First-principles data

crystal, space group, system, functional, remark, surface energy [J/m2]
RuNiCu3, I4mm, "(110) surface, 7.1 Å film", DFT (LDA), doubtful: it includes the strain energy of another functional's geometry, 2.75
Ru2NiCu, R-3m, "(11-20) surface, 6.5 Å film", DFT-PBE, -, 2.53
orthorhombic FeB₄ (010), -, thickness t = 10.5 Å, DFT-PBEsol, doubtful, 3.83
Co₂Mn (0001), P3̄m1, thickness t = 6.0 Å, MS2, doubtful: it includes the strain energy of another functional's geometry, 2.58